Computed values

At the ωB97M-V//r2SCAN+rVV10 level, the etch step *TiCl2 + HF(g) → *TiCl2-F + H (on 1 O), where F is shared with Ti (HF splitting its H-F bond) on chlorinated rutile TiO2(110), with 2.6 terminal Cl and 2.6 bridging Cl per nm² (at a site where one Ti atom starts bonded to O at 1.83, O at 1.84, O at 1.96, O at 2.01, Cl at 2.47, Cl at 2.50 Å, 1.15 nm² cell) (remark: not checked against measurements; includes the strain of a crowded layer; other bonds change too; sensitive to the slab's thickness; the product isn't quite the equation's) shows a ΔE_rxn (separated reactants → product) of -0.85 eV.
According to rev-vdW-DF2//r2SCAN+rVV10, the reaction O-Ta(NMe2)4* → O-TaH(NMe2)3* + MeN=CH2 (β-hydride elimination; following O-H* + Ta(NMe2)5 → O-Ta(NMe2)4* + HNMe2; the grafted Ta is bonded to one O of the surface) on (101) surface of α-cristobalite SiO₂ with 4.9 Q³ silanols per nm² (lateral cell size 1.63 nm²) (remark: not checked against measurements; a lower path may exist; the saddle may be that of another motion) has an E_a of 1.80 eV, a reverse barrier from the adsorbed products of 0.09 eV and an overall barrier for reaction and desorption, taken as the largest uphill energy difference from any earlier to any later state of 2.08 eV.
According to optB88-vdW//rev-vdW-DF2, the reaction EtCpH* → (EtCp)* + H* on Al-terminated NiAl(100) (EtCpH: 1-ethylcyclopentadiene) (remark: the same calculation in rev-vdW-DF2 missed its lab check) has an activation energy (E_a) relative to the adsorbed reactant state of 1.01 eV and a saddle-point energy with respect to the gaseous reactant of -1.81 eV.
At the r²SCAN level, an N vacancy with added S near the interface of Si3N4 on the polar faces of GaN (1.2 Å into the amorphous Si3N4 from interface 1, the Ga face, (0001), of GaN against Si3N4) (remark: one site in one model; shallow levels aren't counted) shows a charge state stable throughout the band gap of GaN of 1 e.
At the r²SCAN level, an O atom (bonded to 2 Ga and 1 Zn; 3.73 Å from the defect) at interstitial H (charge +1; as a hydroxyl; nearest metals Ga at 2.4 Å, In at 2.5 Å, Ga at 2.5 Å, Ga at 2.8 Å and Ga at 3.0 Å) in amorphous indium gallium zinc oxide with an atomic ratio of In:Ga:Zn = 2:3:1 (remark: such values missed their lab check; a learned potential made the glass; includes a lasting rearrangement of the glass) shows a C_Q(¹⁷O) of 5.92 MHz and an asymmetry parameter of the nuclear quadrupole interaction of 0.39.
According to LC-ωPBE-D3(BJ)/SMD//B3LYP-D4, acid hydrolysis of the Al–P bond in the AlP cluster model Al(OH)₂(H₂O)-PH₂ by aqueous H₃O⁺ (with 3 extra water molecules treated explicitly, 1 mol L⁻¹ etchant, via hydrolysis) (remark: this method missed its lab check; in ωB97M-V/SMD it lies below a neighboring minimum, so is no barrier from that side; includes the metal's uptake of water; the metal may hold too few waters) has a Gibbs free energy of TS2 (Al–P bond cleavage) relative to the separated reactants at 25 °C of -61.9 kJ/mol.
According to r2SCAN+rVV10, one H2 molecule in amorphous ZrSiO₄ network (lowest-energy interstitial site of one cell, centre 2.33 Å from the nearest pristine host atom, shortest contact with the host H···O 2.07 Å) (remark: not checked against measurements; a learned potential made the glass) has an E_sol (vs. free gas, < 0 if bound) of -0.06 eV and an E_sol(with ZPE) − E_sol(without ZPE) of 0.12 eV.
According to HSE06 on r2SCAN geometries, an O atom (bonded to 3 Ga at 1.86 to 2.02 Å) in amorphous Ga2O3 (defect-free, quenched sample 8) (remark: such values missed their lab check; a learned potential made the glass) has a C_Q(¹⁷O) of 5.10 MHz.
According to HSE, carbon on the oxygen site paired with yttrium on the aluminum site in sapphire (alumina) (charge 0, spin 1, about C1 symmetry, nucleus: C with 3 Al at 1.93 to 2.10 Å and 1 Y at 2.35 Å, part of the defect and with the most spin) has an isotropic ¹³C hyperfine coupling constant of 28.6 MHz, a dipolar part of the ¹³C hyperfine interaction, (A∥ − A_iso)/2 of -35.0 MHz, a net unpaired spin inside the atomic Voronoi polyhedron of 1.478 electrons, a s-orbital spin population in the atom's PAW sphere of 0.035 electrons and a local p-channel spin population (PAW-sphere projection) of 0.764 electrons.
At the ωB97M-V//ωB97X-D3(BJ) level, the gas-phase protolysis Ru(C2H5)Cp(CO)2 + CH3SH → Ru(CH3S)Cp(CO)2 + C2H6 (remark: this method missed its lab check on transition metals' reaction enthalpies) shows a 298 K reaction enthalpy of -81.6 kJ/mol, a Gibbs free energy of reaction at 100 °C and 1 bar of -76.0 kJ/mol, a Gibbs free energy of reaction at 200 °C and 1 bar of -74.2 kJ/mol, a Gibbs free energy of reaction at 300 °C and 1 bar of -72.3 kJ/mol and a Gibbs free energy of reaction at 400 °C and 1 bar of -70.3 kJ/mol.
According to HSE06 ΔSCF on r2SCAN+rVV10 geometries, a C atom (bonded to O and 2 C, and to O of the surface) of intact adsorbed acetylacetone (enol) on uncovered (111) face of In₂O₃ in its bixbyite form (surface concentration Γ = 0.56 nm⁻²) (remark: not checked against measurements; at best metastable, as a reacted form is lower) has a C 1s core-level shift relative to C bonded to O and 2 C in gas-phase Hacac (heavy-atom neighbors at 1.31, 1.38 and 1.49 Å) of -0.05 eV.
At the rev-vdW-DF2 level, SiCl₄ on δ-Ni₂Si(100) in the b < a < c setting, Ni-terminated, precovered with O (7.6 nm⁻²) (lateral cell area: 1.05 nm²) (remark: the surface itself rearranges; the layer rearranges into a lower form than its reference; may include a further rebuilding of the surface) shows a q_Bader(ads) of 0.12 e, an adsorption-induced work function shift Δφ of -0.96 eV and a highest harmonic vibrational frequency of the adsorbate of 615 cm-1.
At the r²SCAN level, an In atom (bonded to 6 O; 3.99 Å from the defect) at an O vacancy with one H 3.3 Å away (charge -1; as H on metal; the missing O was bonded to 2 In and 2 Zn; the metals nearest to the vacant site are In at 1.6 Å, Zn at 1.8 Å, Zn at 2.0 Å, Zn at 2.3 Å and Zn at 3.6 Å) in amorphous indium gallium zinc oxide with an atomic ratio of In:Ga:Zn = 5:1:6 (remark: not checked against measurements; a learned potential made the glass; it may ionize in a larger cell; metals trap two of the electrons, and in HSE06 such forms are almost never as stable as charge +1; without the cell's charged background, about 0.2 eV higher per unit of positive charge; with the core hole its sign may differ) shows an initial-state In 1s core-level binding energy shift relative to the In average in the defect-free film of -0.14 eV and an In 1s binding energy shift without final-state effects, relative to the same atom in the absence of the defect of -0.12 eV.
According to ωB97M-V/C-PCM//B3LYP-D4 with no outer waters, the formation of [Ge(C₆H₅O₇)]⁻ from [Ge(H₂O)₄]²⁺ and C₆H₅O₇³⁻ with release of 4 H₂O in aqueous solution (ligand, in any protonation state: citrate) (remark: the same calculation in ωB97M-V/SMD missed its lab check) has a log stability constant (log₁₀ K) at 25 °C of 60.3.
According to binary-encounter-Bethe (BEB) theory on G0W0 levels//ωB97X-D3(BJ), gaseous SiH2Br (name: bromosilyl radical) (remark: this method missed its lab check) has a peak value of the total electron ionisation cross-section Q_ion of 8.74 Å².
At the r2SCAN ΔSCF on r2SCAN+rVV10 geometries level, a surface Zr atom (bonded to 6 O, and to O of the adsorbate; 1.3 Å below the adsorbate-free surface's top heavy atom) beside intact adsorbed H2O on hydroxylated monoclinic ZrO₂(1̄11) surface (4.5 bridging OH/nm²) (surface concentration Γ = 0.75 nm⁻²) (remark: its lab check passed, but had no case like this; a bond of the surface opens; less sure for a transition metal in a compound) shows a ΔBE(Zr 3d5/2) vs. the substrate peak of 0.33 eV, an initial-state term of ΔE_B(Zr 3d5/2) relative to the substrate line of 0.21 eV and a final-state component of the Zr 3d5/2 CLS (referenced to the substrate line) of 0.12 eV.